Calculated properties

Compound; System; Functional; Remark; Result
missing O atom with S added, near the boundary of amorphous HfO2 on amorphous In3GaZn2O8; 0.5 Å into the amorphous In3GaZn2O8 from interface 1; hybrid DFT (HSE06); "one site in one model; a lower structure may be missing; includes a wider rearrangement of the stack; not checked against measurements"; "passivation reaction energy (negative if exothermic) exchanging atoms with orthorhombic S8 (Fermi level at mid-gap of amorphous In3GaZn2O8) -0.34 eV; passivation energy, H2S in and H2 out, exothermic < 0, Fermi level at amorphous In3GaZn2O8 mid-gap 0.09 eV"
missing O atom with S added, near the boundary of amorphous Al2O3 on amorphous InGa3Zn2O8; 0.7 Å into the amorphous Al2O3 from interface 1; DFT (r2SCAN); "one site in one model; a lower structure may be missing; includes a wider rearrangement of the stack; an unsure charge correction; its depth differs with its charge; not checked against measurements"; "passivation reaction energy (negative if exothermic) exchanging atoms with orthorhombic S8 (Fermi level at mid-gap of amorphous InGa3Zn2O8) -0.11 eV; passivation energy, H2S in and H2 out, exothermic < 0, Fermi level at amorphous InGa3Zn2O8 mid-gap 0.17 eV"
missing O atom with S added, near the boundary of amorphous Al2O3 on amorphous InGaZnO4; 6.4 Å into the amorphous InGaZnO4 from interface 1; hybrid DFT (HSE06); "one site in one model; the defect moves or rebonds away from this site; a lower structure may be missing; its depth differs with its charge; not checked against measurements"; "passivation reaction energy (negative if exothermic) exchanging atoms with orthorhombic S8 (Fermi level at mid-gap of amorphous InGaZnO4) 1.29 eV; passivation energy, H2S in and H2 out, exothermic < 0, Fermi level at amorphous InGaZnO4 mid-gap 1.71 eV"
Si DB (Ge, O and Si back bonds) + S near the interface of HfO2/SiO2 with Si0.75Ge0.25(001) pseudomorphic to Si; 0.6 Å into the Si0.75Ge0.25 from interface 1, the upper (001) face of Si0.75Ge0.25 against SiO2; HISS; "one site in one model; the site was built around H, so may be tight; a lower structure may be missing; not checked against measurements"; "passivation reaction energy (negative if exothermic) exchanging atoms with orthorhombic S8 (Fermi level at mid-gap of Si0.75Ge0.25) -0.86 eV; passivation reaction energy (negative if exothermic) from H2S, releasing H2 (Fermi level at mid-gap of Si0.75Ge0.25) -0.36 eV"